Calculated properties

- strontium lanthanum gold phosphide SrLaAu2P2 (#164): DFT-r2SCAN resistivity times mean free path, ρλ (along c) 123.3 10⁻¹⁶ Ω m²
- Mo-Cu-Ag compound MoCu2Ag (#123), in the MoPt2Ag lattice: DFT-PBEsol resistivity times mean free path, ρλ (along c) 19.47 10⁻¹⁶ Ω m²
- Zr-Ag-Zn compound Zr3AgZn2 (#99): DFT-r2SCAN resistivity times mean free path, ρλ (along c) 31.18 10⁻¹⁶ Ω m²
- BaAuGaSn2 (I4mm): DFT-r2SCAN resistivity times mean free path, ρλ (along c) 32.82 10⁻¹⁶ Ω m²
- strontium magnesium rhodium germanide SrMgRh2Ge2 (#164), in the CaMgRh2Ge2 lattice: DFT-PBEsol resistivity times mean free path, ρλ (along c) 22.43 10⁻¹⁶ Ω m²
- Hf3CN2 (#189), in the Nb3CN2 lattice: DFT-r2SCAN resistivity times mean free path, ρλ (along c) 5.987 10⁻¹⁶ Ω m²
- niobium platinum germanide NbPtGe (#186), in the ZrPtGe lattice: DFT-r2SCAN resistivity times mean free path, ρλ (along c) 8.057 10⁻¹⁶ Ω m²
- L10 AuPd (P4/mmm): DFT-PBEsol resistivity times mean free path, ρλ (along c) 8.518 10⁻¹⁶ Ω m²
- barium gallium silicide BaGa2Si2 (#164), in the BaAl2Si2 lattice: DFT-r2SCAN resistivity times mean free path, ρλ (along c) 67.47 10⁻¹⁶ Ω m²
- In2NAs (R3m), on the lattice of In2NP: DFT-r2SCAN resistivity times mean free path, ρλ (along c) 118.9 10⁻¹⁶ Ω m², mean Fermi velocity 3.662 10⁵ m/s
- La-Y-Ag compound LaY3Ag2 (#123): DFT-PBEsol resistivity times mean free path, ρλ (along c) 22.11 10⁻¹⁶ Ω m², Poisson's ratio (Hill average) 0.273, longitudinal speed of sound in a polycrystal 3.640 km/s, transverse speed of sound in a polycrystal 2.033 km/s, elastic Debye temperature 226.6 K
- AlB2-type TaB2 (P6/mmm): DFT-PBEsol resistivity times mean free path, ρλ (along c) 5.556 10⁻¹⁶ Ω m²
- barium rhodium germanide BaRhGe3 (#107): DFT-PBEsol resistivity times mean free path, ρλ (along c) 16.50 10⁻¹⁶ Ω m²
- lanthanum tantalum germanide LaTaGe (#129), in the LaZrGe lattice: DFT-r2SCAN resistivity times mean free path, ρλ (along c) 45.76 10⁻¹⁶ Ω m²
- Rh2ZnB2 (I4/mmm): DFT-r2SCAN resistivity times mean free path, ρλ (along c) 51.75 10⁻¹⁶ Ω m²
- Ti-Rh-Ga compound TiRhGa (#194): DFT-r2SCAN resistivity times mean free path, ρλ (along c) 7.904 10⁻¹⁶ Ω m²
- CeMg2Si2-type BaPd2As2: DFT-PBEsol resistivity times mean free path, ρλ (along c) 29.50 10⁻¹⁶ Ω m²
- CaZnCuGe2 (I-4m2): DFT-r2SCAN resistivity times mean free path, ρλ (along c) 24.55 10⁻¹⁶ Ω m²
- yttrium rhodium copper silicide YRhCuSi2 (#119), in the YAuCuSi2 lattice: DFT-r2SCAN resistivity times mean free path, ρλ (along c) 8.039 10⁻¹⁶ Ω m²
- Sc3ZnAl2 (P4/mmm): DFT-r2SCAN resistivity times mean free path, ρλ (along c) 28.23 10⁻¹⁶ Ω m²
- Ni-Ag-Sn compound Ni2AgSn2 (#156): DFT-r2SCAN resistivity times mean free path, ρλ (along c) 21.49 10⁻¹⁶ Ω m²
- MoGeAs (#129): DFT-r2SCAN resistivity times mean free path, ρλ (along c) 18.80 10⁻¹⁶ Ω m²
- La-Ni-Pd compound La2NiPd (#123): DFT-r2SCAN resistivity times mean free path, ρλ (along c) 12.06 10⁻¹⁶ Ω m²
- Ta-Nb-Mo compound Ta2NbMo3 (#166), in the Hf2NbMo3 lattice: DFT-PBEsol resistivity times mean free path, ρλ (along c) 13.59 10⁻¹⁶ Ω m²